Simulation summary

Ta2PdSb3 (P-4m2), on the lattice of Zr2PdSb3 by hybrid DFT (HSE06) => DOS within ~0.2 eV of E_F 0.598 states/eV per atom